DFT results

crystal & case & theory & remark & result \\
\hline
a parallel bilayer of ZrS2 on H-MoTe2 in AbA CaB stacking & sites lettered from the bottom, anions in capitals, strained to a common lattice & rev-vdW-DF2 & not checked against measurements; rough, as the gap is nearly or fully closed & VBM relative to the vacuum level above -5.581 eV; E$_{CBM}$ w.r.t. the vacuum above the top surface -5.618 eV \\
multilayer MoS$_{2}$ with 4 layers in AbA–BcB–CbC–BaB registry & stacking listed bottom to top, anions in uppercase & HSE06 on r2SCAN+rVV10 geometries & not checked against measurements & valence band maximum at the Γ point with respect to the top-surface vacuum level -5.832 eV; contribution of layer 1 from the bottom to the valence band maximum 8 %; contribution of layer 2 from the bottom to the valence band maximum 35 %; contribution of layer 3 from the bottom to the valence band maximum 43 %; contribution of layer 4 from the bottom to the valence band maximum 15 %; E$_{CBM}$(K) − E$_{vac}$ (top side) -4.312 eV \\
a parallel bilayer of H-WTe2 on H-MoTe2 in AbA BcB stacking & sites lettered from the bottom, anions in capitals, strained to a common lattice & LDA & not checked against measurements & VBM relative to the vacuum level above -4.963 eV; E$_{CBM}$ w.r.t. the vacuum above the top surface -4.016 eV \\
stack of α-In2Se3-type Ga2Se3 (fourfold side up), α-In2Se3-type Ga2Se3 (fourfold side down) and α-In2Se3-type Ga2Se3 (fourfold side up) (bottom to top) in AcBbA BcCaB CbAaC stacking & stacking listed bottom to top, anions in uppercase & rev-vdW-DF2 & not checked against measurements & VBM relative to the vacuum level above -5.009 eV; E$_{CBM}$ w.r.t. the vacuum above the top surface -4.409 eV \\
a stack of MoS2, WS2 and WS2 (bottom to top) in AbA BcB CbC stacking & sites lettered from the bottom, anions in capitals, strained to a common lattice & rev-vdW-DF2 with spin-orbit coupling & not checked against measurements & valence band maximum at the Γ point with respect to the top-surface vacuum level -5.457 eV; contribution of layer 1 from the bottom to the valence band maximum 14 %; contribution of layer 2 from the bottom to the valence band maximum 61 %; contribution of layer 3 from the bottom to the valence band maximum 25 %; E$_{CBM}$(K) − E$_{vac}$ (top side) -4.463 eV; fraction of the CBM state localized on layer 1 from the bottom 100 % \\
parallel bilayer of WSi2N4 on MoSi2N4 in AbBcBbA CaAbAaC stacking & sites labeled bottom to top, uppercase for anions and lowercase for cations, strained to the same lattice parameter & rev-vdW-DF2 & not checked against measurements & VBM relative to the vacuum level above -5.364 eV; E$_{CBM}$ w.r.t. the vacuum above the top surface -3.979 eV \\
1L α-In$_{2}$Se$_{3}$ & biaxial strain: +2%, starting geometry for relaxation: polar, metal coordination: 4 (bottom), 6 (top) & r2SCAN & not checked against measurements & VBM relative to the vacuum level above -6.805 eV; E$_{CBM}$ w.r.t. the vacuum above the top surface -5.707 eV \\
antiparallel SnS$_{2}$ homobilayer with the stacking sequence AbC AcB & out-of-plane pressure of 8 GPa, stacking labeled bottom to top, anions in uppercase & rev-vdW-DF2 & not checked against measurements & VBM relative to the vacuum level above -6.477 eV; E$_{CBM}$ w.r.t. the vacuum above the top surface -5.451 eV \\
antiparallel HfSe$_{2}$ homobilayer with the stacking sequence AbC AcB & out-of-plane pressure of 4 GPa, stacking labeled bottom to top, anions in uppercase & rev-vdW-DF2 with spin-orbit coupling & not checked against measurements & valence band maximum at the Γ point with respect to the top-surface vacuum level -5.388 eV; contribution of layer 1 from the bottom to the valence band maximum 69 %; contribution of layer 2 from the bottom to the valence band maximum 31 %; vacuum-aligned CBM at M (top-side vacuum reference) -5.155 eV; fraction of the CBM state localized on layer 1 from the bottom 18 %; fraction of the CBM state localized on layer 2 from the bottom 82 % \\
two-dimensional GeSe monolayer with the SnS-type lattice & biaxially strained by +2%, initialized in a polar state and then relaxed & r2SCAN+rVV10 & not checked against measurements & valence band maximum relative to the vacuum above (at 0.76 of the way from Γ to X) -5.212 eV; conduction band minimum relative to the vacuum above (at 0.76 of the way from Γ to X) -3.329 eV \\
two-dimensional SnTe monolayer with the SnS-type lattice & energy-minimized from a polar starting model & PBEsol & not checked against measurements; it has no polar well & VBM relative to the vacuum level above -3.985 eV; E$_{CBM}$ w.r.t. the vacuum above the top surface -3.439 eV \\
single MoS$_{2}$ sheet on a polar monolayer Ga$_{2}$S$_{3}$ substrate of the α-In$_{2}$Se$_{3}$ structure type & 2×2/√3×√3 stacking, 30° rotation, mismatch taken up by the polar layer, its sixfold-coordinated side facing MoS$_{2}$ and its dipole pointing away & optB86b-vdW & not checked against measurements & VBM relative to the vacuum level above -6.119 eV; E$_{CBM}$ w.r.t. the vacuum above the top surface -5.338 eV \\
a bilayer of WSSe (Se-W-S from the bottom) on WSSe (S-W-Se from the bottom) in AbA BaB stacking & sites lettered from the bottom, anions in capitals & optB86b-vdW & not checked against measurements & VBM relative to the vacuum level above -5.845 eV; E$_{CBM}$ w.r.t. the vacuum above the top surface -4.436 eV \\
a 3-layer stack of MoSi2N4 in AbBcBbA BcCaCcB CaAbAaC stacking & sites lettered from the bottom, anions in capitals & r2SCAN+rVV10 & not checked against measurements & valence band maximum at the Γ point with respect to the top-surface vacuum level -5.195 eV; contribution of layer 1 from the bottom to the valence band maximum 89 %; contribution of layer 2 from the bottom to the valence band maximum 11 %; contribution of layer 3 from the bottom to the valence band maximum 0.00 %; E$_{CBM}$(K) − E$_{vac}$ (top side) -3.560 eV; fraction of the CBM state localized on layer 1 from the bottom 0.00 % \\
AbA-BcB-stacked bilayer of Janus WSSe (S-W-Se, bottom to top) on WSe$_{2}$ & sites labeled bottom to top, uppercase for anions and lowercase for cations, strained to the same lattice parameter & LDA & not checked against measurements & VBM relative to the vacuum level above -4.675 eV; E$_{CBM}$ w.r.t. the vacuum above the top surface -3.633 eV \\
an antiparallel bilayer of ZrSe2 in AbC AcB stacking & under a vertical pressure of 2 GPa, sites lettered from the bottom, anions in capitals & rev-vdW-DF2 with spin-orbit coupling & not checked against measurements & valence band maximum at the Γ point with respect to the top-surface vacuum level -5.495 eV; contribution of layer 1 from the bottom to the valence band maximum 73 %; contribution of layer 2 from the bottom to the valence band maximum 27 %; vacuum-aligned CBM at M (top-side vacuum reference) -5.317 eV; fraction of the CBM state localized on layer 1 from the bottom 5 %; fraction of the CBM state localized on layer 2 from the bottom 95 % \\
an SnS-type monolayer of GeS & at -4% biaxial strain, relaxed from a polar start & PBEsol & not checked against measurements & VBM relative to the vacuum level above -3.896 eV; E$_{CBM}$ w.r.t. the vacuum above the top surface -3.347 eV \\
an α-In2Se3-type monolayer of Ga2S3 & at -4% biaxial strain, relaxed from a polar start, fourfold metal below and sixfold above & PBEsol with spin-orbit coupling & not checked against measurements & valence band maximum at 0.22 of the way from Γ to M relative to the upper vacuum level -6.437 eV; vacuum-aligned CBM at M (top-side vacuum reference) -4.897 eV \\
parallel bilayer of GaSe-type AlTe on InSe in AbbA CaaC stacking & sites labeled bottom to top, uppercase for anions and lowercase for cations, strained to the same lattice parameter & rev-vdW-DF2 & not checked against measurements & VBM relative to the vacuum level above -5.389 eV; E$_{CBM}$ w.r.t. the vacuum above the top surface -4.420 eV \\
a parallel bilayer of PtS2 on GaS in AbbA CaB stacking & sites lettered from the bottom, anions in capitals, strained to a common lattice & optB86b-vdW & not checked against measurements & VBM relative to the vacuum level above -6.171 eV; E$_{CBM}$ w.r.t. the vacuum above the top surface -4.748 eV \\
antiparallel SnS$_{2}$/HfS$_{2}$ heterobilayer with AbC AcB stacking (SnS$_{2}$ on top) & sites labeled bottom to top, uppercase for anions and lowercase for cations, strained to the same lattice parameter & LDA & not checked against measurements & VBM relative to the vacuum level above -6.451 eV; E$_{CBM}$ w.r.t. the vacuum above the top surface -5.388 eV \\
parallel heterobilayer of SnS$_{2}$ on GaS with AbbA CaB stacking & sites labeled bottom to top, uppercase for anions and lowercase for cations, strained to the same lattice parameter & LDA & not checked against measurements & VBM relative to the vacuum level above -6.228 eV; E$_{CBM}$ w.r.t. the vacuum above the top surface -5.385 eV \\
3-ML H-MoTe$_{2}$ with AbA/BaB/AbA interlayer registry & stacking listed bottom to top, anions in uppercase & LDA & not checked against measurements & VBM relative to the vacuum level above -4.986 eV; E$_{CBM}$ w.r.t. the vacuum above the top surface -4.206 eV \\
a bilayer of MoSSe (S-Mo-Se from the bottom) on MoSSe (Se-Mo-S from the bottom) in AbA BcB stacking & sites lettered from the bottom, anions in capitals & LDA & not checked against measurements & VBM relative to the vacuum level above -4.780 eV; E$_{CBM}$ w.r.t. the vacuum above the top surface -4.009 eV \\
antiparallel HfS$_{2}$ homobilayer with the stacking sequence AbC AcB & out-of-plane pressure of 1 GPa, stacking labeled bottom to top, anions in uppercase & LDA & not checked against measurements & VBM relative to the vacuum level above -6.318 eV; E$_{CBM}$ w.r.t. the vacuum above the top surface -5.446 eV \\
an α-In2Se3-type monolayer of In2S3 & at -2% biaxial strain, relaxed from a polar start, fourfold metal below and sixfold above & PBEsol & not checked against measurements; another form is lower than the polar one & VBM relative to the vacuum level above -6.913 eV; E$_{CBM}$ w.r.t. the vacuum above the top surface -5.696 eV \\
single PtSe$_{2}$ sheet on a polar monolayer Ga$_{2}$S$_{3}$ substrate of the α-In$_{2}$Se$_{3}$ structure type & 1×1/1×1 stacking, polar layer strained to match, polarization pointing toward PtSe$_{2}$ on its tetrahedral side & optB86b-vdW & not checked against measurements & VBM relative to the vacuum level above -5.777 eV; E$_{CBM}$ w.r.t. the vacuum above the top surface -4.460 eV \\
parallel bilayer of SnS2 on H-MoTe2 in AbA BcA stacking & sites labeled bottom to top, uppercase for anions and lowercase for cations, strained to the same lattice parameter & HSE06 on r2SCAN+rVV10 geometries & not checked against measurements & valence band maximum at the K point with respect to the top-surface vacuum level -5.402 eV; contribution of layer 1 from the bottom to the valence band maximum 100 %; contribution of layer 2 from the bottom to the valence band maximum 0.00 %; vacuum-aligned CBM at M (top-side vacuum reference) -4.807 eV; fraction of the CBM state localized on layer 1 from the bottom 6 %; fraction of the CBM state localized on layer 2 from the bottom 94 % \\
CuInP$_{2}$S$_{6}$ monolayer (CuInP$_{2}$S$_{6}$-type) & +1% in-plane biaxial strain, relaxation started from the polar phase, upward polarization & HSE06 on r2SCAN+rVV10 geometries & not checked against measurements & valence band maximum at the K point with respect to the top-surface vacuum level -6.566 eV; conduction band minimum at Γ relative to the top vacuum level -3.840 eV \\
3L MoSe$_{2}$ (AbA/CaC/AcA) & stacking listed bottom to top, anions in uppercase & LDA & not checked against measurements & VBM relative to the vacuum level above -5.213 eV; E$_{CBM}$ w.r.t. the vacuum above the top surface -4.295 eV \\
1L-MoSe$_{2}$ on 1L-WSe$_{2}$ (antiparallel, AbA BaB) & sites labeled bottom to top, uppercase for anions and lowercase for cations, strained to the same lattice parameter & optB86b-vdW & not checked against measurements & VBM relative to the vacuum level above -5.280 eV; E$_{CBM}$ w.r.t. the vacuum above the top surface -4.044 eV \\
4-layer stack of BN in Ab Ba Ab Ba stacking & stacking listed bottom to top, anions in uppercase & optB86b-vdW & not checked against measurements & VBM relative to the vacuum level above -5.994 eV; E$_{CBM}$ w.r.t. the vacuum above the top surface -1.731 eV \\